1. the reaction IrCl(CO)3* → IrCl(CO)2* + CO* on Si-terminated IrSi(011) (axes b < a < c) precovered with 7.6 Cl per nm², 1.57 nm² cell: r2SCAN+rVV10//rev-vdW-DF2 (remark: the same calculation in rev-vdW-DF2 missed its lab check on clean surfaces' barriers; the layer rearranges into a higher form than its reference, and a lower one may exist) TS energy vs. gas-phase reactant -0.65 eV, change in transition-state energy from the clean surface, with both energies relative to the gas 2.76 eV
2. GaN(0001), with OH on three in four of the top Ga atoms and H2O on the rest, band of the torsion of OH bonded to Ga (mixed with the Ga-O stretch of OH2 bonded to Ga; the 3rd highest in wavenumber of 4 such; one mode per cell), 1.0 nm² cell: r2SCAN+rVV10 (remark: the slab has an unscreened polarization field) harmonic vibrational frequency 455 cm-1, harmonic frequency with H replaced by D 347 cm-1
3. α-cristobalite SiO2(101) with a single-silanol density of 4.9 nm⁻², band of the O-H stretch of hydrogen-bonded OH bonded to Hf and Si (one mode per cell) at the reacting site after the step Ge-O-H* + HfCl4 → Ge-O-HfCl3* + HCl (earlier: GeCl4 binds at O-H and loses Cl as HCl, then H2O replaces the grafted group's Cl with OH, releasing HCl (three times)), 1.6 nm² supercell: PBEsol (remark: not checked against measurements; the product may have lower forms) absolute IR intensity A per cell (E-field perpendicular to the surface) 3.3 km/mol
4. a-In-Ga-O (cation ratio In:Ga = 1:2), O atom (bonded to 2 In and 2 Ga at 1.86 to 2.62 Å), quenched structure 3, no defects: r²SCAN (remark: such values missed their lab check; a learned potential made the glass) C_Q (e²qQ/h) of ¹⁷O -2.73 MHz, η_Q 0.39